Within DFT (LDA), ReMoAlO₈ (P3m1) is found to have an average volume per atom of 14 Å³ per atom.